Simulation summary

## (131) TaAlSi surface [#63]
r2SCAN meta-GGA results
E_surf: 1.7 J m-2

## (210) Co3P surface [#62]
r2SCAN meta-GGA results
E_surf: 1.7 J m-2

## AlRe3O12 [R3], (02-21) surface
r2SCAN meta-GGA results
E_surf: 0.4 J m-2

## (101) Sc2GaGeO2 surface [#115]
DFT (PBEsol) results
E_surf: 1.0 J m-2

## BiGaSe2 [R-3m], (01-12) surface
r2SCAN+rVV10 results
E_surf: 0.3 J m-2

## (010) Li2BaW2O8 surface [#14]
r2SCAN meta-GGA results
E_surf: 0.4 J m-2

## (001) K3TeSeSCl surface [#6]
r2SCAN+rVV10 results
remark: may be polar
E_surf: 0.3 J m-2

## (20-21) KAu3SnSi2Te6 surface [#149]
r2SCAN+rVV10 results
E_surf: 0.4 J m-2

## (10-10) SrGe8O2 surface [#164]
r2SCAN meta-GGA results
E_surf: 1.0 J m-2

## (211) LiAl(CN2)2 surface [#122]
r2SCAN meta-GGA results
E_surf: 0.6 J m-2

## (01-12) ScGaO3 surface [#148]
r2SCAN meta-GGA results
E_surf: 1.3 J m-2

## Ag3In8Ga [P422], (110) surface
r2SCAN meta-GGA results
E_surf: 0.5 J m-2